Simulation summary

InHf3N2 (P63/mmc) by r²SCAN → first-step mass gain due to Cu uptake 18.7 %